First-principles data

gas-phase dissociative electron attachment e⁻ + CF2=CFCH=CH2 → C2F3⁻ + C2H3, parent molecule: 1,1,2-trifluoro-1,3-butadiene by ωB97M-V//ωB97X-D3(BJ) (remark: not checked against measurements) -> Eth (thermochemical, 0 K) 2.94 eV